Compound & Case & measured & Functional & Remark & Result \\
\hline
amorphous SiO2/largely crystalline HfO2 with an oxide layer of 75% Tl and 25% La & - & - & r²SCAN with HSE06's opening & a learned potential made the glass & theoretical slab E$_{g}$ 3.802 eV \\
Hf$_{3}$Al$_{3}$C$_{5}$(0001)/cubic TaN(100) junction & - & - & r²SCAN+rVV10 & - & work of separation 2.28 J/m²; shortest distance across the interface 1.87 Å; CPD 0.00 eV \\
P4/nmm BaZrN2(001) on Fm-3m LiF(100) & - & - & r²SCAN+rVV10 & - & work of separation 0.50 J/m²; shortest distance across the interface 2.18 Å; interfacial dipole shift -1.29 eV \\
R-3m LaCuO2(01-12) on R-3m SrNiF6(10-10) & - & - & r²SCAN+rVV10 & - & work of separation 1.00 J/m²; shortest distance across the interface 2.22 Å; interfacial dipole shift -3.01 eV \\
HfRu(100) on WO$_{3}$(001) & - & - & r²SCAN+rVV10 with HSE06 band edges & this method failed a lab check: a barrier's change between two metals on one substrate & n-SBH -0.84 eV; p-SBH 2.50 eV \\
GaSb/InAs on a (001) GaSb substrate & - & the interface of GaSb with InAs: valence band offset 0.51 eV (GaSb's edge is the higher, 300 K, from measured broken-gap overlap plus InAs gap); the interface of InAs with GaSb: conduction band offset 0.88 eV (GaSb's edge is the higher, 300 K) & HSE06 + SOC & - & conduction band offset E$_{c}$(InAs) − E$_{c}$(GaSb) -0.881 eV; valence band offset E$_{v}$(GaSb) − E$_{v}$(InAs) 0.555 eV; theoretical bandgap of GaSb 0.589 eV; theoretical bandgap of InAs 0.263 eV \\
Ti2AlC on Si(001) & - & - & r²SCAN & - & interfacial energy γ 0.14 J/m² \\
P31c Si3N4(10-10) on Im-3m Mo(110) & - & - & r²SCAN+rVV10 & an idealized interface; this method failed its lab check & relaxed-ion inverse interface capacitance -0.6 m²/F; additional equivalent oxide thickness (EOT) including ionic relaxation -0.2 Å \\
Eu on an InAs(100) substrate & - & - & r²SCAN & - & interfacial energy γ -3.58 J/m² \\
NiGe(212)/Ge(001) interface with As substituted for Ge & 1.55 x 10^14 cm^-2 & - & HSE & an idealized interface; the same calculation in r2SCAN failed its lab check & Schottky barrier height for electrons 0.48 eV; Schottky barrier height to p-type material, φ$_{Bp}$ 0.26 eV \\
Ti$_{3}$Mo/a-SiO$_{2}$ interface & - & - & r²SCAN with HSE06 band edges & a learned potential made the glass; doubtful & p-SBH 5.372 eV \\
Nb(110) on top of ζ-Fe2N-type Mo$_{2}$C(111) & - & - & r²SCAN+rVV10 & this method failed its lab check & work of separation 4.33 J/m²; work of adhesion (lesser of the work of separation and twice the metal surface energy) 4.33 J/m²; equilibrium wetting angle θ$_{eq}$ 41 deg \\
YSb on InP(001) & - & - & r²SCAN with HSE06 band edges & this method failed a lab check: a barrier's change between two contacts on one III–V crystal; this method failed a lab check: a barrier's change between two nitrides or other such compounds on Si or Ge & n-SBH -0.11 eV; p-SBH 1.45 eV \\
WSTe/HfNBr bilayer & - & - & r²SCAN+rVV10 with HSE06 band edges & this method failed a lab check: barrier for holes & valence band offset E$_{v}$(HfNBr) − E$_{v}$(WSTe) -2.425 eV \\
HfIr$_{3}$ on an InAlP$_{2}$(001) substrate & - & - & r²SCAN & - & interfacial energy γ 0.37 J/m² \\
Ti$_{2}$Ga$_{3}$ on a BeTe(001) substrate & - & - & r²SCAN & - & interfacial energy γ 0.92 J/m² \\
CaAu$_{5}$ on a ZnO(10$\bar{1}$0) substrate & - & - & r²SCAN & - & interfacial energy γ -0.55 J/m² \\
BiCu/a-ZrO$_{2}$ interface & - & - & r²SCAN & a learned potential made the glass & Φ$_{m}$ of the separated electrode 4.138 eV; work of separation with slabs frozen at the interface geometry 0.228 J/m² \\
NiGe(212)/Ge(001) interface with interstitial O & 1.55 x 10^14 cm^-2 & - & r²SCAN & another sort of site lies lower; the Fermi level reaches a band edge; an idealized interface; this method failed its lab check & Schottky barrier height for electrons 0.34 eV; Schottky barrier height to p-type material, φ$_{Bp}$ 0.02 eV \\
ZrPt$_{3}$ on an InAlP$_{2}$(001) substrate & - & - & r²SCAN & - & interfacial energy γ 0.80 J/m² \\
interface between a-ZrO$_{2}$ and GaN & - & - & r²SCAN & a learned potential made the glass & insulator mass density ρ 5.262 g/cm³; high-frequency dielectric constant of the insulator 4.525 \\
SiTe$_{2}$(0001) on AlGa$_{3}$N$_{4}$(010) [wurtzite (11-20)] & - & - & r²SCAN+rVV10 with HSE06 band edges & this method failed a lab check: a barrier's change between two metals on one substrate & n-SBH 2.50 eV; p-SBH 1.23 eV \\
bilayer AuI & - & - & r²SCAN+rVV10 & this method failed a lab check: normal stiffness & out-of-plane interlayer force constant per unit area 37.7 GPa/nm \\
TaC on an InGaP$_{2}$(001) substrate & - & - & r²SCAN & - & interfacial energy γ 0.99 J/m² \\
Ni$_{2}$Ge on an AlGaSb$_{2}$(001) substrate & - & - & r²SCAN & - & interfacial energy γ 0.87 J/m² \\
ScAu on a c-BN(001) substrate & - & - & r²SCAN with HSE06 band edges & this method failed its lab check & n-SBH 3.16 eV; p-SBH 2.62 eV \\
V$_{3}$B$_{2}$ on an AlGaN$_{2}$(0001) substrate & - & - & r²SCAN with HSE06 band edges & this method failed its lab check & n-SBH 1.25 eV; p-SBH 2.93 eV \\
Er3Si5 on In2AsP(001) & - & - & r²SCAN & - & interfacial energy γ 0.28 J/m² \\
Nb(110)/CsAgO(101) junction & - & - & r²SCAN+rVV10 & this method failed a lab check: work of separation & work of separation 2.00 J/m² \\
Ru$_{5}$Si$_{3}$(110) on SrH$_{2}$(100) & - & - & r²SCAN+rVV10 with HSE06 band edges & this method failed a lab check: a barrier's change between two metals on one substrate & n-SBH 1.49 eV; p-SBH 2.72 eV \\
Au(111) on top of HfO$_{2}$(001) (tetragonal zirconia type) & - & - & r²SCAN+rVV10 & this method failed a lab check: a work of adhesion's change between two substrates & work of separation 0.56 J/m²; work of adhesion (lesser of the work of separation and twice the metal surface energy) 0.56 J/m²; equilibrium wetting angle θ$_{eq}$ 123 deg \\
Ir on a 3C-SiC(110) substrate & - & - & r²SCAN & - & interfacial energy γ 1.48 J/m² \\